Simulation summary

Au2Ba3 (R-3m, rhombohedral), 197Au Mössbauer resonance by r2SCAN+rVV10 -> Mössbauer quadrupole splitting of gold 0.14 mm/s, Au-site V_zz 1.36 ×10²¹ V/m², Au-site field-gradient asymmetry parameter 0.00
F12Hg3KRb2 (P-1, triclinic) by DFT (r2SCAN) -> VBM offset between the two spin channels 0.26 eV, opposite-spin CBM relative to the overall CBM 0.47 eV